DFT-r2SCAN gives an As dangling bond (backed by two Ga and one As) near the interface of Al2O3 on As-terminated GaAs(001) (1.6 Å into the GaAs from interface 2, the lower As-terminated (001) face of GaAs against Al2O3, total charge 0, reaction: As-H + H2O → As-OH + H2) (remark: one path at one site in one model; an end point may not be fully relaxed; the path dips below its start; not checked against measurements) an initial-state energy EIS referenced to the isolated neutral passivated dangling bond and H2O(g) of -0.60 eV. r²SCAN+rVV10 gives a Si dangling bond (backed by three Si) near the interface of SiO2 on Si(001) (0.7 Å into the Si from interface 2, total charge 0, reaction: Si-H + H2O → Si-OH + H2) (remark: one path at one site in one model; not checked against measurements) an initial-state energy EIS referenced to the isolated neutral passivated dangling bond and H2O(g) of -0.44 eV, a transition-state energy relative to the isolated neutral passivated site and gas-phase H2O of 1.21 eV and a relative energy of the final state (zero = neutral passivated site alone + H2O gas) of -0.62 eV.